DFT results

gaseous CrI, name: chromium monoiodide | ωB97X-D3(BJ) | Hirshfeld charge on Cr 0.35 e | Hirshfeld charge on I -0.35 e | Cr Hirshfeld spin population 4.92 | I Hirshfeld spin population 0.08
gaseous CrO(OH)⁻, quintet, anion of: hydroxooxochromium | ωB97X-D3(BJ) | Hirshfeld charge on Cr 0.09 e | Hirshfeld atomic charge of the terminal O on the Cr centre -0.66 e | Hirshfeld charge of the hydroxo ligand -0.43 e | Cr Hirshfeld spin population 3.97 | Hirshfeld atomic spin population of the lone oxygen atom on the central chromium -0.04 | Hirshfeld N$_α$ − N$_β$ for the hydroxo ligand 0.07
gaseous CrCp, name: (cyclopentadienyl)chromium | ωB97X-D3(BJ) | Hirshfeld charge on Cr 0.36 e | Cp ligand charge (Hirshfeld) -0.37 e | Cr Hirshfeld spin population 4.72 | Hirshfeld spin population on the Cp ligand 0.28
gaseous CrO(OH)⁺, triplet, cation of: hydroxooxochromium | ωB97X-D3(BJ) | Hirshfeld charge on Cr 1.20 e | Hirshfeld atomic charge of the terminal O on the Cr centre -0.16 e | Hirshfeld charge of the hydroxo ligand -0.05 e | Cr Hirshfeld spin population 2.23 | Hirshfeld atomic spin population of the lone oxygen atom on the central chromium -0.27 | Hirshfeld N$_α$ − N$_β$ for the hydroxo ligand 0.04
gaseous Cr(PF3)2⁻, sextet, anion of: bis(trifluorophosphine)chromium | ωB97X-D3(BJ) | Hirshfeld charge on Cr -0.32 e | Hirshfeld charge on each trifluorophosphine ligand -0.34 e | Cr Hirshfeld spin population 4.86 | Hirshfeld spin population on each trifluorophosphine ligand 0.07
gaseous Cr(CO)5⁺, doublet, cation of: pentacarbonylchromium | ωB97X-D3(BJ) (remark: a ground state's spin is unsure) | Hirshfeld charge on Cr 0.42 e | lowest sum of C and O Hirshfeld charges within one carbonyl ligand 0.11 e | most positive carbonyl ligand charge (Hirshfeld) 0.12 e | Cr Hirshfeld spin population 0.90 | minimum Hirshfeld spin population on a single CO ligand 0.01 | highest CO ligand spin population (Hirshfeld) 0.05
gaseous CrO2Cl, name: chlorodioxochromium | ωB97X-D3(BJ) | Hirshfeld charge on Cr 0.77 e | Hirshfeld charge on each O atom -0.30 e | Hirshfeld charge on Cl -0.18 e | Cr Hirshfeld spin population 1.15 | Hirshfeld spin density on each oxygen atom -0.07 | Cl Hirshfeld spin population 0.00
gaseous CrO⁻, sextet, anion of: chromium monoxide | ωB97X-D3(BJ) (remark: a ground state's spin is unsure) | Hirshfeld charge on Cr -0.32 e | Hirshfeld charge on O -0.68 e | Cr Hirshfeld spin population 5.05 | O Hirshfeld spin population -0.05